First-principles data

r2SCAN+rVV10 with HSE06 band edges gives Pnma SrZnO2(001) on Fd-3m Si(111) a valence offset (film less substrate) of -3.05 eV and a conduction offset (film less substrate) of -0.313 eV.